Simulation summary

Compound & Symmetry & Theory & Mean Bader basin volume (Mg) [Å³] & Mean Bader basin volume (Ti) [Å³] & Mean Bader basin volume (Co) [Å³] & Mean Bader basin volume (Ir) [Å³] \\
\hline
cubic MgTiCoIr & F$\bar{4}$3m & r2SCAN & 4.8 & 9.4 & 15.8 & 25.9 \\